Calculated properties

We ran r2SCAN on a normal Si-O bond in the near-interface region of SiO₂ on the polar faces of 4H-SiC (interface model 3) (0.2 Å into the amorphous SiO2 from interface 1, the Si face, (0001), of 4H-SiC against SiO2, total charge 0, reaction: Si-O + H2 → Si-H + H-O) (remark: one path at one site in one model; only H's modes are counted; not checked against measurements) and found that its forward-barrier shift from zero-point motion with hydrogen is 0.036 eV, its ΔZPE of the forward barrier for D is 0.026 eV, its zero-point energy correction to the reverse barrier for hydrogen is -0.144 eV, its ΔZPE‡_rev (D) is -0.102 eV, its ΔZPE of reaction for H is 0.180 eV and its zero-point energy contribution to ΔE of reaction, with deuterium is 0.127 eV.
We ran rev-vdW-DF2 on the reaction MoH2Cp2* + O* → MoH2(cyclo[CCHCHCHCH])(Cp)* + OH* on Mo(110) and found that its ΔZPE‡ (forward) is -0.08 eV.
We ran r2SCAN on a normal Si–O bond close to the interface of HfO₂/SiO₂ on Si(110) (1.0 Å into the amorphous SiO2 from interface 1, the upper (110) face of Si against SiO2, total charge 0, reaction: among the atoms of Si-O + H2O, a step that breaks O-H and forms O-H, O-Hf and Si-O) (remark: one path at one site in one model; a more direct path may be much lower; may include a change elsewhere in the stack; only H's modes are counted; not checked against measurements) and found that its forward-barrier shift from zero-point motion with hydrogen is -0.116 eV, its ΔZPE of the forward barrier for D is -0.082 eV, its zero-point energy correction to the reverse barrier for hydrogen is -0.130 eV, its ΔZPE‡_rev (D) is -0.092 eV, its ΔZPE of reaction for H is 0.014 eV and its zero-point energy contribution to ΔE of reaction, with deuterium is 0.010 eV.
When a threefold-coordinated Ge atom with one dangling bond and three Ge neighbours, near the interface between HfO₂ and Ge(001) (0.7 Å into the Ge from interface 2, the lower (001) face of Ge against HfO2, total charge 0, reaction: among the atoms of Ge• + HCl, a step that breaks Ge-Ge, Hf-O and O-H and forms Ge-H and Hf-Cl) is calculated with r2SCAN (remark: one path at one site in one model; a more direct path may be much lower; the start was held apart, and is no minimum; the end is hardly a minimum; more than one step, with one saddle converged; the products have a lower arrangement; r2SCAN's zero-point terms may not suit the hybrids; only H's modes are counted, with one too many at the saddle; not checked against measurements), the forward-barrier shift from zero-point motion with hydrogen is -0.104 eV, the ΔZPE of the forward barrier for D is -0.074 eV, the zero-point energy correction to the reverse barrier for hydrogen is 0.000 eV, the ΔZPE‡_rev (D) is 0.000 eV, the ΔZPE of reaction for H is -0.104 eV and the zero-point energy contribution to ΔE of reaction, with deuterium is -0.074 eV.